DFT results

Crystal; Space group; Theory; Maximum on-site magnetic moment [μB]; Magnetization [T]; Fermi-level spin polarization magnitude [%]; Energetic preference for ferromagnetism over the lowest-lying alternative ordering [meV per magnetic atom]
trigonal Nb2MnH2; P-3; r2SCAN+rVV10; 4.06; 0.26; 18; -139